Calculated properties

When SrMgAu2Ga2 (space group #164) is calculated with DFT (r2SCAN), the lattice constant a is 4.454 Å, the lattice constant c is 7.486 Å, the density is 8.334 g/cm³ and the mean distance to the nearest neighbour is 2.773 Å.